Computed values

CuScZrS4 [#74] (reaction: anode_Li) was studied in the RPA on a reaction (on r²SCAN's orbitals), where its RPA-calculated mean Li half-cell voltage on discharge to 0.05 V equals 0.98 V. Within the RPA on a reaction (on r²SCAN's orbitals, with some energies from r²SCAN), Ta2NbO8 [C2/m] (reaction: anode_Li) (remark: from its rivals) is found to have a RPA-calculated mean Li half-cell voltage on discharge to 0.05 V of 1.15 V. CuVO2 [R-3m] (reaction: anode_Li) was studied in the RPA on a reaction (on r²SCAN's orbitals, with some energies from r²SCAN) (remark: from its rivals), where its RPA-calculated mean Li half-cell voltage on discharge to 0.05 V equals 1.05 V. Cu4Ti3O8 [#166] (reaction: anode_Li) was studied in the RPA on a reaction (on r²SCAN's orbitals, with some energies from r²SCAN) (remark: from its rivals), where its RPA-calculated mean Li half-cell voltage on discharge to 0.05 V equals 1.12 V.